crystal & symmetry & case & method & result \\
\hline
Cd3Se4Zn & R3m & - & DD-r²SCANH & calculated VBM–CBM gap 1.92 eV \\
Pt2Si2TiZr & P-4m2 & -2.4% equibiaxial strain in (100) & DFT-r2SCAN & strain energy Es 20.72 meV atom⁻¹; average in-plane stress (tensile positive) -8.009 GPa \\